DFT results

According to PBEsol, CoNiCu2 (R3m) has a net magnetic moment of 0.5 μB per atom. According to r2SCAN+rVV10, rhombohedral FePbO3 (R-3, #148) has a net magnetic moment of 0.4 μB per atom.